Q: What does ωB97M-V/SMD//B3LYP-D4 give for the second intermediate in the aqueous cleavage of the Si-O bond of Si(OSiH3)2(OH)-OH (a cluster model of SiO2) by two HF (3 further explicit waters, etchant at 1 mol/L, its parts already together, associative path; at this point: adduct)?
A: The Si–O(leaving group) Wiberg bond index is 0.42, the q_IAO(central Si) is 1.92 e, the intrinsic atomic orbital (IAO) charge of the departing oxygen is -0.71 e and the Si-F Wiberg bond order (new bond) is 0.49.

Task: estimate the r2SCAN meta-GGA result for Si substituting for N in W2N (I41/amd, tetragonal).
Answer: Bader charge on Si -0.22 e, Si site moment, m(Si) 0 μ_B, relaxation volume 13.8 Å^3, d_min(Si-W) 2.27 Å and d_min(Si-N) 2.72 Å